We ran r2SCAN ΔSCF on an In atom (neighbours O at 2.14, 2.16, 2.20, 2.25 and 2.45 Å; H at 1.80 Å; nearest metal Ga at 3.10 Å; 1.8 Å from the defect) at an O vacancy holding one H (charge -1; as H on metal; the missing O was bonded to 2 In and 1 Zn; nearest metals In at 2.0 Å, In at 2.1 Å, Zn at 2.7 Å, Zn at 3.5 Å and In at 3.6 Å) in InGaZnO4 (amorphous, low density, 5.53 g/cm³) (remark: not checked against measurements; a learned potential made the glass; it may ionize in a larger cell; metals trap two of the electrons, and in HSE06 such forms are almost never as stable as charge +1; without the cell's charged background, about 0.2 eV higher per unit of positive charge) and found that its indium 3d core-level binding energy minus its mean value in the film without defects is 0.10 eV.

When an In atom (neighbours O at 2.07, 2.09, 2.14, 2.18 and 2.28 Å; nearest metal Ga at 2.88 Å; 2.44 Å from the defect) at interstitial H (charge +1; as a hydroxyl; nearest metals Zn at 2.4 Å, Ga at 2.4 Å, In at 2.4 Å, Ga at 2.8 Å and In at 2.8 Å) in amorphous In-Ga-Zn oxide (In:Ga:Zn = 1:2:1) is calculated with LAK ΔSCF on r2SCAN geometries (remark: not checked against measurements; a learned potential made the glass; without the cell's charged background, about 0.2 eV higher per unit of positive charge), the indium 3d core-level binding energy minus its mean value in the film without defects is 0.44 eV.

When an In atom (neighbours O at 2.12, 2.17, 2.19 and 2.22 Å; H at 1.83 Å; nearest metal In at 3.13 Å; 1.83 Å from the defect) at an O vacancy holding one H (charge +1; as H on metal; the missing O was bonded to 3 In; nearest metals In at 2.1 Å, In at 2.3 Å, In at 3.1 Å, In at 3.7 Å and In at 3.9 Å) in In2O3 (amorphous) is calculated with HSE06 ΔSCF on r2SCAN geometries (remark: not checked against measurements; a learned potential made the glass; includes a lasting rearrangement of the glass; without the cell's charged background, about 0.2 eV higher per unit of positive charge), the indium 3d core-level binding energy minus its mean value in the film without defects is 0.59 eV.

When an In atom (neighbours O at 2.05, 2.13, 2.14, 2.25, 2.36 and 2.41 Å; nearest metal Zn at 2.92 Å) in amorphous indium-zinc oxide (1:1 In:Zn) (quenched sample no. 1, free of defects) is calculated with r2SCAN ΔSCF (remark: not checked against measurements; a learned potential made the glass), the indium 3d core-level binding energy minus its mean value in the film without defects is -0.16 eV.

We ran HSE06 ΔSCF on r2SCAN geometries on an In atom (with a share of the trapped electrons; neighbours O at 2.06, 2.09 and 2.24 Å; nearest metal Ga at 2.66 Å; 3.84 Å from the defect) at an O vacancy holding one H (charge -1; as H on metal; the missing O was bonded to 2 In and 1 Ga; nearest metals Ga at 1.7 Å, In at 2.1 Å, Zn at 2.7 Å, In at 3.4 Å and Zn at 3.5 Å) in In-Ga-Zn oxide (amorphous, 4:2:3 metal atomic ratio) (remark: not checked against measurements; a learned potential made the glass; it may ionize in a larger cell; metals trap two of the electrons, and in HSE06 such forms are almost never as stable as charge +1; includes a lasting rearrangement of the glass; without the cell's charged background, about 0.2 eV higher per unit of positive charge) and found that its indium 3d core-level binding energy minus its mean value in the film without defects is -0.62 eV.

We ran PBEsol ΔSCF on HSE06 geometries on an In atom (bonded to 6 O at 2.11 to 2.26 Å; 2.5 Å from the defect's centre; 6.5 Å into the amorphous InGaZnO4 from the interface) at an O vacancy with added H (charge +3; 6.3 Å into the amorphous InGaZnO4 from the interface) in a stack of non-crystalline SiO2 layer over a non-crystalline InGaZnO4 underlayer (remark: atoms' shifts narrowly missed their lab check; one small model of the interface; includes a wider rearrangement of the stack; atoms move off their sites; the passivant doesn't stay bonded at the defect) and found that its In 3d BE shift vs. the same atom without the defect is 0.76 eV, its initial-state contribution to the In 3d core-level shift relative to the same atom without the defect is 0.76 eV and its screening part of the defect-induced In 3d core-level shift (same atom, with vs. without the defect) is 0.00 eV.

We ran HSE06 ΔSCF on r2SCAN geometries on a random atom in amorphous In-Ga-Zn oxide (In:Ga:Zn = 3:1:2) (defect-free) (remark: not checked against measurements; a learned potential made the glass) and found that its ΔEB(In 3d) relative to the In average in the defect-free film (mean of 14 sites) is -0.01 eV, its In 3d core-level binding energy shift relative to the In average in the defect-free film (minimum over 14 sites) is -0.35 eV, its maximum ΔEB(In 3d) over 14 sites, referenced to the mean for In in the defect-free film is 0.31 eV, its 1-sigma scatter of the indium 3d core-electron binding energy shift (ΔCEBE) across 14 sites is 0.22 eV, its mean shift in In 3d core-electron binding energy (ΔCEBE) across the 10 sites whose first coordination shell is 5 O, measured from the In average in the defect-free film is 0.03 eV and its mean shift in In 3d core-electron binding energy (ΔCEBE) across the 4 sites whose first coordination shell is 6 O, measured from the In average in the defect-free film is -0.13 eV.

When an In atom (neighbours O at 2.12, 2.14, 2.16, 2.16 and 2.22 Å; nearest metal Zn at 3.05 Å; 2.89 Å from the defect) at interstitial H (charge +1; as a hydroxyl; nearest metals Zn at 2.6 Å, Ga at 2.7 Å, Zn at 2.8 Å, Zn at 2.8 Å and In at 2.9 Å) in amorphous In-Ga-Zn oxide (In:Ga:Zn = 5:1:6) is calculated with r2SCAN ΔSCF (remark: not checked against measurements; a learned potential made the glass; without the cell's charged background, about 0.2 eV higher per unit of positive charge), the indium 3d core-level binding energy minus its mean value in the film without defects is 0.94 eV.

When a random atom in amorphous indium-zinc oxide (5:1 In:Zn) (defectless) is calculated with LAK ΔSCF on r2SCAN geometries (remark: not checked against measurements; a learned potential made the glass), the ΔEB(In 3d) relative to the In average in the defect-free film (mean of 4 sites) is 0.10 eV, the In 3d core-level binding energy shift relative to the In average in the defect-free film (minimum over 4 sites) is 0.00 eV, the maximum ΔEB(In 3d) over 4 sites, referenced to the mean for In in the defect-free film is 0.33 eV, the 1-sigma scatter of the indium 3d core-electron binding energy shift (ΔCEBE) across 4 sites is 0.16 eV, the ΔEB(O 1s) relative to the O average in the defect-free film (mean of 16 sites) is 0.04 eV and the O 1s core-level binding energy shift relative to the O average in the defect-free film (minimum over 16 sites) is -0.66 eV.

We ran LAK ΔSCF on r2SCAN geometries on an In atom (with a share of the trapped electrons; neighbours O at 2.11, 2.15, 2.16 and 2.16 Å; nearest metal In at 3.05 Å; 1.97 Å from the defect) at an O vacancy (charge 0; the missing O was bonded to 4 In; nearest metals In at 2.0 Å, In at 2.0 Å, In at 2.5 Å, In at 3.0 Å and Zn at 3.4 Å) in In-Ga-Zn oxide (amorphous, 10:1:1 metal atomic ratio) (remark: not checked against measurements; a learned potential made the glass; it may ionize in a larger cell) and found that its indium 3d core-level binding energy minus its mean value in the film without defects is -0.60 eV.

When an In atom (neighbours O at 2.01, 2.11, 2.11, 2.14 and 2.24 Å; nearest metal Zn at 3.17 Å; 2.41 Å from the defect) at interstitial H (charge +1; as a hydroxyl; nearest metals In at 2.4 Å, Ga at 2.5 Å, Ga at 2.6 Å, Ga at 2.8 Å and Ga at 3.0 Å) in In-Ga-Zn oxide (amorphous, 1:4:1 metal atomic ratio) is calculated with HSE06 ΔSCF on r2SCAN geometries (remark: not checked against measurements; a learned potential made the glass; without the cell's charged background, about 0.2 eV higher per unit of positive charge), the indium 3d core-level binding energy minus its mean value in the film without defects is 0.30 eV.

When an In atom (neighbours O at 2.11, 2.14, 2.15, 2.21, 2.34 and 2.40 Å; nearest metal In at 3.24 Å; 2.05 Å from the defect) at an O vacancy (charge +2; the missing O was bonded to 2 In and 1 Ga; nearest metals In at 2.1 Å, Ga at 2.4 Å, In at 2.8 Å, In at 3.1 Å and In at 3.5 Å) in amorphous indium-gallium oxide (3:1 In:Ga) is calculated with LAK ΔSCF on r2SCAN geometries (remark: not checked against measurements; a learned potential made the glass; includes a lasting rearrangement of the glass; without the cell's charged background, about 0.2 eV higher per unit of positive charge), the indium 3d core-level binding energy minus its mean value in the film without defects is 0.38 eV.

We ran PBEsol ΔSCF on HSE06 geometries on an In atom (bonded to 5 O at 2.16 to 2.38 Å and 1 N at 2.21 Å; bonded to the added N; 1.0 Å into the amorphous InGaZnO4 from the interface) at an O vacancy with added NH (charge 0; 1.2 Å into the amorphous InGaZnO4 from the interface) in a stack of non-crystalline Al2O3 layer over a non-crystalline InGaZnO4 underlayer (remark: atoms' shifts narrowly missed their lab check; one small model of the interface) and found that its core-level shift (CLS) of In 3d from its mean binding energy inside the pristine (defect-free) amorphous InGaZnO4 is -0.20 eV, its initial-state contribution to the In 3d core-level shift relative to the mean line position inside defect-free amorphous InGaZnO4 is -0.28 eV and its In 3d final-state shift, referenced to the mean peak position in the interior of the pristine amorphous InGaZnO4 is 0.08 eV.

When an In atom (bonded to 6 O at 2.13 to 2.31 Å; 6.2 Å into the amorphous InGaZn4O7 from the interface) in a stack of non-crystalline Al2O3 layer over a non-crystalline InGaZn4O7 underlayer is calculated with HSE06 ΔSCF (remark: atoms' shifts narrowly missed their lab check; one small model of the interface), the ΔEB(In 3d) referenced to the average line position inside the a-InGaZn4O7 layer is -0.30 eV.

When an In atom (with a share of the trapped electrons; neighbours O at 2.12, 2.14, 2.17 and 2.22 Å; nearest metal Ga at 2.75 Å; 3.86 Å from the defect) at interstitial H (charge -1; as a hydroxyl; nearest metals Ga at 2.5 Å, Ga at 2.7 Å, In at 2.8 Å, In at 3.0 Å and Ga at 3.2 Å) in In-Ga-Zn oxide (amorphous, 2:3:1 metal atomic ratio) is calculated with HSE06 ΔSCF on r2SCAN geometries (remark: not checked against measurements; a learned potential made the glass; it may ionize in a larger cell; metals trap two of the electrons, and in HSE06 such forms are almost never as stable as charge +1; without the cell's charged background, about 0.2 eV higher per unit of positive charge), the indium 3d core-level binding energy minus its mean value in the film without defects is -0.45 eV.

When an In atom (with a share of the trapped electrons; neighbours O at 2.08, 2.15, 2.24 and 2.64 Å; nearest metal Ga at 2.57 Å; 3.81 Å from the defect) at interstitial H (charge -1; as a hydroxyl; nearest metals Zn at 2.4 Å, Zn at 2.5 Å, Zn at 2.8 Å, In at 2.9 Å and Ga at 2.9 Å) in amorphous In-Ga-Zn oxide (In:Ga:Zn = 1:3:2) is calculated with HSE06 ΔSCF on r2SCAN geometries (remark: not checked against measurements; a learned potential made the glass; metals trap two of the electrons, and in HSE06 such forms are almost never as stable as charge +1; without the cell's charged background, about 0.2 eV higher per unit of positive charge), the indium 3d core-level binding energy minus its mean value in the film without defects is -0.28 eV.

We ran LAK ΔSCF on r2SCAN geometries on an In atom (neighbours O at 2.05, 2.08, 2.16, 2.19 and 2.21 Å; nearest metal In at 3.04 Å; 2.76 Å from the defect) at an O vacancy (charge +2; the missing O was bonded to 3 In; nearest metals In at 2.2 Å, In at 2.2 Å, In at 2.8 Å, In at 3.3 Å and In at 3.6 Å) in amorphous indium-zinc oxide (2:1 In:Zn) (remark: not checked against measurements; a learned potential made the glass; includes a lasting rearrangement of the glass; without the cell's charged background, about 0.2 eV higher per unit of positive charge) and found that its indium 3d core-level binding energy minus its mean value in the film without defects is 0.33 eV.

When an In atom (neighbours O at 2.06, 2.16 and 2.20 Å; H at 1.70 Å; nearest metal Zn at 3.02 Å; 1.7 Å from the defect) at an O vacancy holding two H (charge 0; as two H on metals; the missing O was bonded to 3 In and 1 Ga; nearest metals Ga at 1.8 Å, In at 2.3 Å, In at 2.7 Å, In at 2.7 Å and In at 3.4 Å) in In-Ga-Zn oxide (amorphous, 3:1:1 metal atomic ratio) is calculated with HSE06 ΔSCF on r2SCAN geometries (remark: not checked against measurements; a learned potential made the glass), the indium 3d core-level binding energy minus its mean value in the film without defects is -0.10 eV.

When an In atom (neighbours O at 2.04, 2.14, 2.23 and 2.31 Å; H at 1.86 Å; nearest metal In at 3.13 Å; 1.86 Å from the defect) at an O vacancy holding two H (charge 0; as two H on metals; the missing O was bonded to 3 In and 1 Zn; nearest metals In at 2.0 Å, In at 2.2 Å, In at 2.3 Å, Zn at 3.1 Å and Ga at 3.6 Å) in In-Ga-Zn oxide (amorphous, 2:1:1 metal atomic ratio) is calculated with HSE06 ΔSCF on r2SCAN geometries (remark: not checked against measurements; a learned potential made the glass), the indium 3d core-level binding energy minus its mean value in the film without defects is 0.33 eV.

We ran HSE06 ΔSCF on r2SCAN geometries on an In atom (with a share of the trapped electrons; neighbours O at 2.16, 2.22, 2.25, 2.27 and 2.61 Å; nearest metal In at 2.73 Å; 5.83 Å from the defect) at an O vacancy holding one H (charge -1; as H on metal; the missing O was bonded to 3 In and 1 Zn; nearest metals Zn at 1.6 Å, In at 2.1 Å, In at 2.2 Å, In at 3.6 Å and In at 3.7 Å) in amorphous In-Ga-Zn oxide (In:Ga:Zn = 4:1:1) (remark: not checked against measurements; a learned potential made the glass; it may ionize in a larger cell; metals trap two of the electrons, and in HSE06 such forms are almost never as stable as charge +1; includes a lasting rearrangement of the glass; without the cell's charged background, about 0.2 eV higher per unit of positive charge) and found that its indium 3d core-level binding energy minus its mean value in the film without defects is -0.23 eV.

When an In atom (with a share of the trapped electrons; neighbours O at 2.10, 2.15, 2.21 and 2.53 Å; nearest metal In at 2.83 Å; 4.74 Å from the defect) at interstitial H (charge -1; as a hydroxyl; nearest metals Ga at 2.4 Å, In at 2.6 Å, In at 2.7 Å, In at 3.2 Å and In at 3.2 Å) in In-Ga-Zn oxide (amorphous, 2:2:1 metal atomic ratio) is calculated with HSE06 ΔSCF on r2SCAN geometries (remark: not checked against measurements; a learned potential made the glass; metals trap two of the electrons, and in HSE06 such forms are almost never as stable as charge +1; includes a lasting rearrangement of the glass; without the cell's charged background, about 0.2 eV higher per unit of positive charge), the indium 3d core-level binding energy minus its mean value in the film without defects is -0.57 eV.

When an In atom (with a share of the trapped electrons; neighbours O at 2.12, 2.13, 2.16 and 2.26 Å; nearest metal Zn at 3.07 Å; 1.88 Å from the defect) at an O vacancy (charge 0; the missing O was bonded to 3 In; nearest metals In at 1.8 Å, In at 1.9 Å, In at 2.5 Å, In at 3.2 Å and Zn at 3.5 Å) in In-Ga-Zn oxide (amorphous, 2:1:2 metal atomic ratio) is calculated with LAK ΔSCF on r2SCAN geometries (remark: not checked against measurements; a learned potential made the glass), the indium 3d core-level binding energy minus its mean value in the film without defects is -0.06 eV.

We ran r2SCAN ΔSCF on an In atom (with a share of the trapped electrons; neighbours O at 2.12, 2.14 and 2.30 Å; nearest metal Ga at 2.71 Å; 2.6 Å from the defect) at an O vacancy holding one H (charge -1; as H on metal; the missing O was bonded to 1 Ga and 2 Zn; nearest metals Zn at 2.0 Å, Zn at 2.0 Å, Ga at 2.1 Å, In at 2.6 Å and Ga at 3.3 Å) in In-Ga-Zn oxide (amorphous, 5:1:3 metal atomic ratio) (remark: not checked against measurements; a learned potential made the glass; metals trap two of the electrons, and in HSE06 such forms are almost never as stable as charge +1; without the cell's charged background, about 0.2 eV higher per unit of positive charge) and found that its indium 3d core-level binding energy minus its mean value in the film without defects is -0.10 eV.

We ran r2SCAN ΔSCF on an In atom (with a share of the trapped electrons; neighbours O at 2.08, 2.13 and 2.18 Å; nearest metal In at 2.98 Å; 1.76 Å from the defect) at an O vacancy (charge 0; the missing O was bonded to 3 In; nearest metals In at 1.8 Å, In at 1.9 Å, In at 2.3 Å, Zn at 3.1 Å and Zn at 3.2 Å) in amorphous indium-zinc oxide (1:5 In:Zn) (remark: not checked against measurements; a learned potential made the glass) and found that its indium 3d core-level binding energy minus its mean value in the film without defects is -0.08 eV.

When a random atom in amorphous indium-zinc oxide (1:2 In:Zn) (defectless) is calculated with LAK ΔSCF on r2SCAN geometries (remark: not checked against measurements; a learned potential made the glass), the ΔEB(In 3d) relative to the In average in the defect-free film (mean of 4 sites) is 0.01 eV, the In 3d core-level binding energy shift relative to the In average in the defect-free film (minimum over 4 sites) is -0.20 eV, the maximum ΔEB(In 3d) over 4 sites, referenced to the mean for In in the defect-free film is 0.21 eV, the 1-sigma scatter of the indium 3d core-electron binding energy shift (ΔCEBE) across 4 sites is 0.20 eV, the ΔEB(O 1s) relative to the O average in the defect-free film (mean of 16 sites) is 0.04 eV and the O 1s core-level binding energy shift relative to the O average in the defect-free film (minimum over 16 sites) is -0.42 eV.